Formula, Case, Method, Remark, Intensity-weighted band centre (harmonic) [cm-1]
clean Si(001)-(2×1) surface, "band of the bend of SiH bonded to three Si (2 modes per cell) at the reacting site after the step SnH4(g) → SnH3* + H* (at neighbouring atoms of two dimers in one row (bare Si and bare Ge)), lateral cell size 2.4 nm²", rev-vdW-DF2, the product may have lower forms, 582